First-principles data

Calculations on Ca8La (space group I4/mmm) with r²SCAN yield a bulk modulus of 19 GPa.
Calculations on Ba3Sr2Au3 (space group Cm) with r²SCAN yield a mean Bader charge (Ba) of 1.05 e, a mean Bader charge (Sr) of 1.07 e and a mean Bader charge (Au) of -1.77 e.
Calculations on Y2GaSn (space group P2_1/m) with r²SCAN yield an interband ε2 (3 eV) of 12 and an interband ε2 (5 eV) of 11.
With r²SCAN, we obtain for La2Rh4ZnP3 (space group P-4m2) a nearest neighbours (Rh–P) of 2.35 Å, a nearest neighbours (Rh–Zn) of 2.45 Å and a nearest neighbours (La–Rh) of 3.15 Å.